First-principles data

- Na$_3$Cr$_3$SnSe$_8$ in R-3m: hybrid DFT (HSE06) calculated band gap 0.62 eV
- FeAsSe in Pmn2$_1$: hybrid DFT (HSE06) calculated band gap 0.00 eV; vs experiment: FeAsSe (arsenopyrite type, P21/c): band gap 0.6 eV (ceramic, thermal gap, from data at 600-900 K, resistivity versus temperature)
- KPuSnF$_6$ in P3: r²SCAN+U calculated band gap 1.64 eV
- Cs$_2$LiV$_3$F$_{12}$ in R-3: r²SCAN+U calculated band gap 1.71 eV
- Sr2RuO5 in Pnma: hybrid DFT (HSE06) calculated band gap 1.54 eV
- Rb2CuCl4·2H2O in P42/mnm: hybrid DFT (HSE06) calculated band gap 3.43 eV
- C$_8$H$_{11}$N$_3$O$_4$Zn in P-1: r²SCAN+rVV10 calculated band gap 3.29 eV
- MnSb$_4$Se$_7$ in Cm: hybrid DFT (HSE06) calculated band gap 0.92 eV
- Ra$_3$U$_2$N$_6$ in I4/mmm: hybrid DFT (HSE06) calculated band gap 0.28 eV
- Tl$_2$CuCoO$_4$ in Fddd: hybrid DFT (HSE06) calculated band gap 1.61 eV
- Cd(NH3)2I2 in C2/m: hybrid DFT (HSE06) calculated band gap 3.88 eV
- Ba2RhHfO6 in Fm-3m: DFT (r2SCAN) calculated band gap 0.00 eV
- KInP2O7 in P21/c: hybrid DFT (HSE06) calculated band gap 6.01 eV
- Li2HPO3·H2O in P21/c: hybrid DFT (HSE06) calculated band gap 7.92 eV
- K$_4$Np$_3$PuS$_8$ in R-3m: hybrid DFT (HSE06) calculated band gap 1.40 eV
- LiPaBr$_5$ in C2/c: hybrid DFT (HSE06) calculated band gap 3.27 eV